DFT results

1. BaIr2Sn2 (space group I4/mmm, No. 139), (101)-oriented surface, 12.5 Å thin film: DFT-PBEsol electronic density of states near the Fermi level (within about 0.2 eV) 0.537 states/eV per atom
2. RbAu3Si (space group R3m, No. 160), (11-20)-oriented surface, 6.8 Å thin film: DFT (LDA) E_vac − E_VBM 4.06 eV
3. Ag9Cu9Al16In2 (space group Cm, No. 8), dopants on mutually distant sites: PET-OMat-S (machine-learned potential) pair interaction energy E_int (negative values indicate attraction) -0.095 eV
4. Hf2Nb2TiC5 (space group R3m, No. 160), W_Ti, on 1 of 4 sublattice sites: optB88-vdW (remark: doubtful: it includes the strain energy of another functional's geometry) substitution energy E_sub 1.52 eV